DFT results

Q: What does r2SCAN give for an O atom (bonded to 2 In, 1 Ga and 1 Zn; 3.01 Å from the defect) at an O vacancy holding two H (charge +2; as one H on metal and a hydroxyl; the missing O was bonded to 3 In and 1 Ga; nearest metals Ga at 1.8 Å, In at 2.3 Å, In at 2.5 Å, In at 2.5 Å and Ga at 3.6 Å) in amorphous multicomponent oxide with In, Ga and Zn cations in a mole ratio of 2:1:2 (remark: not checked against measurements; a learned potential made the glass; without the cell's charged background, about 0.2 eV higher per unit of positive charge; with the core hole its sign may differ)?
A: The O 1s XPS binding energy shift (initial-state approximation) referenced to the mean of all O sites in the defect-free film is 0.50 eV and the O 1s binding energy shift in the initial-state approximation, relative to the same atom without the defect is 0.09 eV.

Task: estimate the r2SCAN result for an O atom (bonded to 1 In and 3 Ga; 3.76 Å from the defect) at an O vacancy holding one H (charge +1; as H on metal; the missing O was bonded to 1 In, 1 Ga and 1 Zn; nearest metals Ga at 2.0 Å, In at 2.1 Å, Zn at 2.7 Å, In at 3.1 Å and Ga at 3.4 Å) in InGaZnO₄ (amorphous, quench rate = 270 K/ps) (remark: not checked against measurements; a learned potential made the glass; without the cell's charged background, about 0.2 eV higher per unit of positive charge; with the core hole its sign may differ).
Answer: O 1s XPS binding energy shift (initial-state approximation) referenced to the mean of all O sites in the defect-free film -0.18 eV and O 1s binding energy shift in the initial-state approximation, relative to the same atom without the defect 0.08 eV

Task: estimate the r2SCAN result for an O atom (bonded to 2 In and 2 Ga; 3.81 Å from the defect) at an O vacancy holding one H (charge +1; as H on metal; the missing O was bonded to 4 In; nearest metals In at 2.1 Å, In at 2.3 Å, In at 2.3 Å, In at 2.5 Å and Ga at 3.5 Å) in amorphous multicomponent oxide with In, Ga and Zn cations in a mole ratio of 3:1:2 (remark: not checked against measurements; a learned potential made the glass; without the cell's charged background, about 0.2 eV higher per unit of positive charge; with the core hole its sign may differ).
Answer: O 1s XPS binding energy shift (initial-state approximation) referenced to the mean of all O sites in the defect-free film 0.58 eV and O 1s binding energy shift in the initial-state approximation, relative to the same atom without the defect 0.09 eV

Task: estimate the r2SCAN result for an O atom (bonded to 2 In and 1 Ga; 2.82 Å from the defect) at interstitial H (charge +1; as a hydroxyl; nearest metals In at 2.4 Å, In at 2.5 Å, Ga at 2.6 Å, In at 2.8 Å and In at 3.0 Å) in amorphous In-Ga-Zn oxide (In:Ga:Zn = 2:1:1) (remark: not checked against measurements; a learned potential made the glass; without the cell's charged background, about 0.2 eV higher per unit of positive charge; with the core hole its sign may differ).
Answer: O 1s XPS binding energy shift (initial-state approximation) referenced to the mean of all O sites in the defect-free film -0.02 eV and O 1s binding energy shift in the initial-state approximation, relative to the same atom without the defect 0.06 eV

Q: What does r2SCAN give for an O atom (bonded to 3 In and 1 Zn; 3.55 Å from the defect) at an O vacancy (charge +2; the missing O was bonded to 2 In and 1 Zn; nearest metals Zn at 2.1 Å, In at 2.4 Å, In at 2.4 Å, Zn at 3.0 Å and In at 3.3 Å) in amorphous multicomponent oxide with In, Ga and Zn cations in a mole ratio of 5:1:6 (remark: not checked against measurements; a learned potential made the glass; includes a lasting rearrangement of the glass; without the cell's charged background, about 0.2 eV higher per unit of positive charge; with the core hole its sign may differ)?
A: The O 1s XPS binding energy shift (initial-state approximation) referenced to the mean of all O sites in the defect-free film is 0.88 eV and the O 1s binding energy shift in the initial-state approximation, relative to the same atom without the defect is 0.48 eV.

Task: estimate the r2SCAN result for an O atom (bonded to 4 Zn; 3.89 Å from the defect) at interstitial H (charge -1; as H on metal; nearest metals Zn at 1.6 Å, Zn at 1.7 Å, Zn at 2.4 Å, Zn at 2.6 Å and Zn at 3.1 Å) in amorphous In-Zn oxide (In:Zn = 1:5) (remark: not checked against measurements; a learned potential made the glass; usually not the lowest form at this charge; without the cell's charged background, about 0.2 eV higher per unit of positive charge; with the core hole its sign may differ).
Answer: O 1s XPS binding energy shift (initial-state approximation) referenced to the mean of all O sites in the defect-free film -0.34 eV and O 1s binding energy shift in the initial-state approximation, relative to the same atom without the defect -0.23 eV

Task: estimate the r2SCAN result for an O atom (bonded to 1 In, 1 Ga and 2 Zn; 3.87 Å from the defect) at interstitial H (charge -1; as H on metal; nearest metals Ga at 1.6 Å, Zn at 2.1 Å, Ga at 2.7 Å, Ga at 3.1 Å and Ga at 3.2 Å) in amorphous In-Ga-Zn oxide (In:Ga:Zn = 1:2:1) (remark: not checked against measurements; a learned potential made the glass; usually not the lowest form at this charge; includes a lasting rearrangement of the glass; without the cell's charged background, about 0.2 eV higher per unit of positive charge; with the core hole its sign may differ).
Answer: O 1s XPS binding energy shift (initial-state approximation) referenced to the mean of all O sites in the defect-free film -0.17 eV and O 1s binding energy shift in the initial-state approximation, relative to the same atom without the defect -0.14 eV

Q: What does r2SCAN give for an O atom (bonded to 3 In and 1 Zn; 3.62 Å from the defect) at an O vacancy holding two H (charge +2; as one H on metal and a hydroxyl; the missing O was bonded to 2 In and 2 Zn; nearest metals In at 2.0 Å, Zn at 2.2 Å, In at 2.4 Å, Zn at 2.7 Å and Zn at 3.1 Å) in amorphous multicomponent oxide with In, Ga and Zn cations in a mole ratio of 3:1:1 (remark: not checked against measurements; a learned potential made the glass; without the cell's charged background, about 0.2 eV higher per unit of positive charge; with the core hole its sign may differ)?
A: The O 1s XPS binding energy shift (initial-state approximation) referenced to the mean of all O sites in the defect-free film is -0.19 eV and the O 1s binding energy shift in the initial-state approximation, relative to the same atom without the defect is 0.14 eV.

Task: estimate the r2SCAN result for an O atom (bonded to 2 In and 1 Ga; 2.96 Å from the defect) at interstitial H (charge -1; as a hydroxyl; nearest metals In at 2.6 Å, Ga at 2.6 Å, In at 2.8 Å, In at 2.8 Å and In at 3.1 Å) in a-In-Ga-O (cation ratio In:Ga = 3:1) (remark: not checked against measurements; a learned potential made the glass; it may ionize in a larger cell; metals trap two of the electrons, and in HSE06 such forms are almost never as stable as charge +1; includes a lasting rearrangement of the glass; without the cell's charged background, about 0.2 eV higher per unit of positive charge; with the core hole its sign may differ).
Answer: O 1s XPS binding energy shift (initial-state approximation) referenced to the mean of all O sites in the defect-free film -0.12 eV and O 1s binding energy shift in the initial-state approximation, relative to the same atom without the defect 0.77 eV

Task: estimate the r2SCAN result for an O atom (bonded to 3 In and 1 Zn; 3.12 Å from the defect) at an O vacancy holding two H (charge +2; as one H on metal and a hydroxyl; the missing O was bonded to 3 In and 1 Zn; nearest metals In at 2.0 Å, In at 2.5 Å, In at 2.6 Å, Zn at 2.6 Å and In at 3.6 Å) in amorphous In-Ga-Zn oxide (In:Ga:Zn = 5:1:3) (remark: not checked against measurements; a learned potential made the glass; without the cell's charged background, about 0.2 eV higher per unit of positive charge; with the core hole its sign may differ).
Answer: O 1s XPS binding energy shift (initial-state approximation) referenced to the mean of all O sites in the defect-free film 0.20 eV and O 1s binding energy shift in the initial-state approximation, relative to the same atom without the defect 0.01 eV

Q: What does r2SCAN give for an O atom (of a hydroxyl; neighbours Zn at 2.00 Å (which has 3 O), Zn at 2.02 Å (5 O), In at 2.16 Å (6 O); H at 1.010 Å; 1.01 Å from the defect) at interstitial H (charge -1; as a hydroxyl; nearest metals Zn at 2.3 Å, Zn at 2.4 Å, In at 2.7 Å, Zn at 2.7 Å and Zn at 2.8 Å) in amorphous In-Zn oxide (In:Zn = 1:3) (remark: not checked against measurements; a learned potential made the glass; it may ionize in a larger cell; metals trap two of the electrons, and in HSE06 such forms are almost never as stable as charge +1; without the cell's charged background, about 0.2 eV higher per unit of positive charge; with the core hole its sign may differ)?
A: The O 1s XPS binding energy shift (initial-state approximation) referenced to the mean of all O sites in the defect-free film is -0.07 eV and the O 1s binding energy shift in the initial-state approximation, relative to the same atom without the defect is 0.46 eV.

Task: estimate the r2SCAN result for an O atom (bonded to 1 Ga and 2 Zn; 3.32 Å from the defect) at an O vacancy (charge +2; the missing O was bonded to 1 Ga and 2 Zn; nearest metals Zn at 2.0 Å, Ga at 2.1 Å, Zn at 2.3 Å, In at 3.5 Å and Ga at 3.6 Å) in amorphous multicomponent oxide with In, Ga and Zn cations in a mole ratio of 4:2:3 (remark: not checked against measurements; a learned potential made the glass; without the cell's charged background, about 0.2 eV higher per unit of positive charge; with the core hole its sign may differ).
Answer: O 1s XPS binding energy shift (initial-state approximation) referenced to the mean of all O sites in the defect-free film 0.10 eV and O 1s binding energy shift in the initial-state approximation, relative to the same atom without the defect 0.03 eV

Task: estimate the r2SCAN result for an O atom (bonded to 3 Ga; 2.77 Å from the defect) at interstitial H (charge -1; as a hydroxyl; nearest metals Ga at 2.6 Å, Ga at 2.6 Å, In at 2.8 Å, Ga at 3.1 Å and Ga at 3.1 Å) in a-In-Ga-O (cation ratio In:Ga = 1:5) (remark: not checked against measurements; a learned potential made the glass; metals trap two of the electrons, and in HSE06 such forms are almost never as stable as charge +1; without the cell's charged background, about 0.2 eV higher per unit of positive charge; with the core hole its sign may differ).
Answer: O 1s XPS binding energy shift (initial-state approximation) referenced to the mean of all O sites in the defect-free film -0.17 eV and O 1s binding energy shift in the initial-state approximation, relative to the same atom without the defect 0.09 eV

Q: What does r2SCAN give for an O atom (bonded to 4 Zn; 3.05 Å from the defect) at an O vacancy (charge +2; the missing O was bonded to 4 Zn; nearest metals Zn at 2.1 Å, Zn at 2.3 Å, Zn at 2.3 Å, Zn at 2.4 Å and Zn at 2.9 Å) in a-Ga-Zn-O (cation ratio Ga:Zn = 1:5) (remark: not checked against measurements; a learned potential made the glass; without the cell's charged background, about 0.2 eV higher per unit of positive charge; with the core hole its sign may differ)?
A: The O 1s XPS binding energy shift (initial-state approximation) referenced to the mean of all O sites in the defect-free film is 0.27 eV and the O 1s binding energy shift in the initial-state approximation, relative to the same atom without the defect is -0.14 eV.

Q: What does r2SCAN give for an O atom (bonded to 1 In and 2 Zn; 2.95 Å from the defect) at interstitial H (charge -1; as H on metal; nearest metals Zn at 1.7 Å, In at 1.9 Å, Zn at 3.2 Å, Ga at 3.3 Å and Ga at 3.3 Å) in amorphous multicomponent oxide with In, Ga and Zn cations in a mole ratio of 1:1:2 (remark: not checked against measurements; a learned potential made the glass; usually not the lowest form at this charge; without the cell's charged background, about 0.2 eV higher per unit of positive charge; with the core hole its sign may differ)?
A: The O 1s XPS binding energy shift (initial-state approximation) referenced to the mean of all O sites in the defect-free film is -0.48 eV and the O 1s binding energy shift in the initial-state approximation, relative to the same atom without the defect is 0.05 eV.

Q: What does r2SCAN give for an O atom (of a hydroxyl; neighbours In at 2.19 Å (which has 6 O), In at 2.19 Å (7 O), In at 2.40 Å (6 O); H at 0.971 Å; 0.97 Å from the defect) at interstitial H (charge -1; as a hydroxyl; nearest metals Ga at 2.4 Å, In at 2.4 Å, Zn at 2.6 Å, In at 2.8 Å and In at 3.1 Å) in amorphous multicomponent oxide with In, Ga and Zn cations in a mole ratio of 10:1:1 (remark: not checked against measurements; a learned potential made the glass; metals trap two of the electrons, and in HSE06 such forms are almost never as stable as charge +1; includes a lasting rearrangement of the glass; without the cell's charged background, about 0.2 eV higher per unit of positive charge; with the core hole its sign may differ)?
A: The O 1s XPS binding energy shift (initial-state approximation) referenced to the mean of all O sites in the defect-free film is 0.49 eV and the O 1s binding energy shift in the initial-state approximation, relative to the same atom without the defect is 0.62 eV.

Task: estimate the r2SCAN result for an O atom (bonded to 4 In; 3.96 Å from the defect) at interstitial H (charge +1; as a hydroxyl; nearest metals In at 2.6 Å, In at 2.6 Å, In at 2.7 Å, In at 3.1 Å and In at 3.3 Å) in amorphous In₂O₃ (a-In₂O₃) (remark: not checked against measurements; a learned potential made the glass; without the cell's charged background, about 0.2 eV higher per unit of positive charge; with the core hole its sign may differ).
Answer: O 1s XPS binding energy shift (initial-state approximation) referenced to the mean of all O sites in the defect-free film -0.22 eV and O 1s binding energy shift in the initial-state approximation, relative to the same atom without the defect -0.18 eV

Task: estimate the r2SCAN result for an O atom (bonded to 2 In and 1 Ga; 2.66 Å from the defect) at an O vacancy (charge 0; the missing O was bonded to 1 In and 2 Ga; nearest metals Ga at 1.3 Å, Ga at 1.6 Å, In at 2.2 Å, In at 3.4 Å and Ga at 3.4 Å) in amorphous In-Ga-Zn oxide (In:Ga:Zn = 1:4:1) (remark: not checked against measurements; a learned potential made the glass; with the core hole its sign may differ).
Answer: O 1s XPS binding energy shift (initial-state approximation) referenced to the mean of all O sites in the defect-free film -0.30 eV and O 1s binding energy shift in the initial-state approximation, relative to the same atom without the defect 0.36 eV

Task: estimate the r2SCAN result for an O atom (bonded to 3 In and 1 Zn; 3.79 Å from the defect) at interstitial H (charge +1; as a hydroxyl; nearest metals Zn at 2.4 Å, In at 2.5 Å, Zn at 2.6 Å, In at 2.6 Å and In at 2.7 Å) in amorphous In-Zn oxide (In:Zn = 1:1) (remark: not checked against measurements; a learned potential made the glass; without the cell's charged background, about 0.2 eV higher per unit of positive charge; with the core hole its sign may differ).
Answer: O 1s XPS binding energy shift (initial-state approximation) referenced to the mean of all O sites in the defect-free film 0.60 eV and O 1s binding energy shift in the initial-state approximation, relative to the same atom without the defect 0.29 eV

Q: What does r2SCAN give for an O atom (bonded to 3 Ga; 2.65 Å from the defect) at an O vacancy (charge 0; the missing O was bonded to 3 Ga; nearest metals Ga at 1.5 Å, Ga at 1.6 Å, Ga at 2.5 Å, Ga at 3.3 Å and Ga at 3.3 Å) in amorphous Ga₂O₃ (a-Ga₂O₃) (remark: not checked against measurements; a learned potential made the glass; with the core hole its sign may differ)?
A: The O 1s XPS binding energy shift (initial-state approximation) referenced to the mean of all O sites in the defect-free film is -0.76 eV and the O 1s binding energy shift in the initial-state approximation, relative to the same atom without the defect is -0.16 eV.